DFT results

1. ferrite (Fe), (110)-oriented surface, outermost layer Fe, subsurface Fe: r²SCAN tensile surface stress averaged over directions 1.7 N/m